At the r²SCAN+rVV10 level, an anatase cell of 8 TiO2 units with 6 of its titanium atoms replaced by germanium (one quasi-random cell, stress-free) (remark: this method missed its lab check; these methods wrongly put other TiO2 phases below rutile) shows an energy relative to the rutile phase of 186.3 meV per formula unit.
According to r²SCAN+rVV10, α-PbO2-structured TiO2 with 1 Ba replacing Ti and 1 vacant O site for every 12 formula units (lowest arrangement found, stress-free) (remark: this method missed its lab check; the rutile cell is probably only metastable; the rutile cell is partly reconstructed; the rutile cell can't hold a distortion that may lower it; the α-PbO2-type cell is probably only metastable; the α-PbO2-type cell is partly reconstructed; these methods wrongly put other TiO2 phases below rutile; the α-PbO2-type cell's phonons weren't tested) has an energy relative to the rutile phase of -96.8 meV per formula unit.
At the HSE06 on r²SCAN+rVV10 geometries level, α-PbO2-structured TiO2 with 2 La replacing Ti and 1 vacant O site for every 12 formula units (lowest arrangement found, stress-free) (remark: the same calculation in r2SCAN+rVV10 missed its lab check; the rutile cell is probably only metastable; the rutile cell is partly reconstructed; the rutile cell can't hold a distortion that may lower it; the α-PbO2-type cell is probably only metastable; the α-PbO2-type cell is partly reconstructed; these methods wrongly put other TiO2 phases below rutile; the α-PbO2-type cell's phonons weren't tested) shows an energy relative to the rutile phase of -49.0 meV per formula unit.
According to GGA-PBEsol, an anatase TiO2 supercell of 8 formula units with 1 La substituting for Ti and 1 F for O (lowest arrangement found, stress-free) (remark: the same calculation in r2SCAN+rVV10 missed its lab check; the rutile cell is partly reconstructed; these methods wrongly put other TiO2 phases below rutile) has an energy relative to the rutile phase of -67.8 meV per formula unit.
According to DFT-LDA, the 8-formula-unit cell of brookite TiO2 with 4 Hf substituted for Ti (one quasi-random cell, stress-free) (remark: the same calculation in r2SCAN+rVV10 missed its lab check; these methods wrongly put other TiO2 phases below rutile; the brookite cell's phonons weren't tested) has an energy relative to the rutile phase of -41.3 meV per formula unit.
At the HSE06 on r²SCAN+rVV10 geometries level, anatase TiO2 co-doped with 1 In and 1 Sb on Ti sites per 8 formula units (lowest arrangement found, stress-free) (remark: the same calculation in r2SCAN+rVV10 missed its lab check; these methods wrongly put other TiO2 phases below rutile) shows an energy relative to the rutile phase of -15.9 meV per formula unit.
At the GGA-PBEsol level, an anatase TiO2 supercell of 16 formula units with 1 Sr substituting for Ti and 2 F for O (lowest arrangement found, stress-free) (remark: the same calculation in r2SCAN+rVV10 missed its lab check; the rutile cell can't hold a distortion that may lower it; these methods wrongly put other TiO2 phases below rutile) shows an energy relative to the rutile phase of -116.7 meV per formula unit.
At the HSE06 on r²SCAN+rVV10 geometries level, Gd-doped, O-deficient anatase TiO2 (2 Gd_Ti + 1 V_O in 12 f.u.) (lowest arrangement found, stress-free) (remark: the same calculation in r2SCAN+rVV10 missed its lab check; the rutile cell is partly reconstructed; the rutile cell can't hold a distortion that may lower it; the anatase cell is partly reconstructed; these methods wrongly put other TiO2 phases below rutile) shows an energy relative to the rutile phase of -85.6 meV per formula unit.
At the HSE06 on r²SCAN+rVV10 geometries level, α-PbO2-type TiO2 with 1 Al for Ti and 1 F for O in 16 formula units (lowest arrangement found, stress-free) (remark: the same calculation in r2SCAN+rVV10 missed its lab check; these methods wrongly put other TiO2 phases below rutile; the α-PbO2-type cell's phonons weren't tested) shows an energy relative to the rutile phase of 2.1 meV per formula unit.
At the DFT-LDA level, α-PbO2-structured TiO2 with 1 Ca replacing Ti and 1 vacant O site for every 12 formula units (lowest arrangement found, stress-free) (remark: the same calculation in r2SCAN+rVV10 missed its lab check; the rutile cell is partly reconstructed; the rutile cell can't hold a distortion that may lower it; the α-PbO2-type cell is partly reconstructed; these methods wrongly put other TiO2 phases below rutile; the α-PbO2-type cell's phonons weren't tested) shows an energy relative to the rutile phase of -47.9 meV per formula unit.
At the GGA-PBEsol level, an anatase cell of 8 TiO2 units with 4 of its titanium atoms replaced by zirconium (one quasi-random cell, stress-free) (remark: the same calculation in r2SCAN+rVV10 missed its lab check; these methods wrongly put other TiO2 phases below rutile) shows an energy relative to the rutile phase of -78.2 meV per formula unit.
According to GGA-PBEsol, an α-PbO2-type TiO2 supercell (8 formula units) containing 2 Al_Ti and 2 Cl_O substitutional defects (lowest arrangement found, stress-free) (remark: the same calculation in r2SCAN+rVV10 missed its lab check; the α-PbO2-type cell is partly reconstructed; these methods wrongly put other TiO2 phases below rutile; the α-PbO2-type cell's phonons weren't tested) has an energy relative to the rutile phase of -2.9 meV per formula unit.
According to GGA-PBEsol, anatase TiO2:Bi,H (1 Bi replacing Ti, 1 interstitial H, 8-formula-unit cell) (lowest arrangement found, stress-free) (remark: the same calculation in r2SCAN+rVV10 missed its lab check; these methods wrongly put other TiO2 phases below rutile) has an energy relative to the rutile phase of -47.5 meV per formula unit.
At the GGA-PBEsol level, anatase TiO2:Y,H (1 Y replacing Ti, 1 interstitial H, 8-formula-unit cell) (lowest arrangement found, stress-free) (remark: the same calculation in r2SCAN+rVV10 missed its lab check; these methods wrongly put other TiO2 phases below rutile) shows an energy relative to the rutile phase of -45.5 meV per formula unit.
At the HSE06 on r²SCAN+rVV10 geometries level, α-PbO2-structured TiO2 with 2 Sc_Ti and 2 Ta_Ti substitutions in 8 formula units (lowest arrangement found, stress-free) (remark: the same calculation in r2SCAN+rVV10 missed its lab check; these methods wrongly put other TiO2 phases below rutile; the α-PbO2-type cell's phonons weren't tested) shows an energy relative to the rutile phase of -53.3 meV per formula unit.
According to r²SCAN+rVV10, anatase TiO2 with 2 Y for Ti and 1 O vacancy in 12 formula units (lowest arrangement found, stress-free) (remark: this method missed its lab check; the rutile cell can't hold a distortion that may lower it; these methods wrongly put other TiO2 phases below rutile) has an energy relative to the rutile phase of -14.4 meV per formula unit.
According to DFT-LDA, brookite GeO2 (stress-free) (remark: the same calculation in r2SCAN+rVV10 missed its lab check; the brookite cell's phonons weren't tested) has an energy relative to the rutile phase of 192.9 meV per formula unit.
At the r²SCAN+rVV10 level, the 8-formula-unit cell of brookite TiO2 with 1 Si substituted for Ti (stress-free) (remark: this method missed its lab check; these methods wrongly put other TiO2 phases below rutile; the brookite cell's phonons weren't tested) shows an energy relative to the rutile phase of -18.9 meV per formula unit.
According to GGA-PBEsol, Bi-doped, O-deficient anatase TiO2 (2 Bi_Ti + 1 V_O in 8 f.u.) (lowest arrangement found, stress-free) (remark: the same calculation in r2SCAN+rVV10 missed its lab check; the anatase cell is probably only metastable; these methods wrongly put other TiO2 phases below rutile) has an energy relative to the rutile phase of -115.0 meV per formula unit.
At the HSE06 on r²SCAN+rVV10 geometries level, brookite TiO2 with 1 Al for Ti and 1 Cl for O in 8 formula units (lowest arrangement found, stress-free) (remark: the same calculation in r2SCAN+rVV10 missed its lab check; these methods wrongly put other TiO2 phases below rutile; the brookite cell's phonons weren't tested) shows an energy relative to the rutile phase of -35.2 meV per formula unit.
At the GGA-PBEsol level, α-PbO2-structured TiO2 with 2 Sc_Ti and 1 W_Ti substitutions in 8 formula units (lowest arrangement found, stress-free) (remark: the same calculation in r2SCAN+rVV10 missed its lab check; these methods wrongly put other TiO2 phases below rutile; the α-PbO2-type cell's phonons weren't tested) shows an energy relative to the rutile phase of -52.0 meV per formula unit.
According to r²SCAN+rVV10, an anatase cell of 8 TiO2 units with 4 of its titanium atoms replaced by tin (one quasi-random cell, stress-free) (remark: this method missed its lab check; these methods wrongly put other TiO2 phases below rutile) has an energy relative to the rutile phase of 142.2 meV per formula unit.
According to DFT-LDA, α-PbO2-structured TiO2 with 1 Al_Ti and 1 Ta_Ti substitutions in 16 formula units (lowest arrangement found, stress-free) (remark: the same calculation in r2SCAN+rVV10 missed its lab check; these methods wrongly put other TiO2 phases below rutile; the α-PbO2-type cell's phonons weren't tested) has an energy relative to the rutile phase of -21.9 meV per formula unit.
At the HSE06 on r²SCAN+rVV10 geometries level, anatase TiO2 co-doped with 4 Ga and 4 Sb on Ti sites per 8 formula units (lowest arrangement found, stress-free) (remark: the same calculation in r2SCAN+rVV10 missed its lab check; these methods wrongly put other TiO2 phases below rutile) shows an energy relative to the rutile phase of 173.6 meV per formula unit.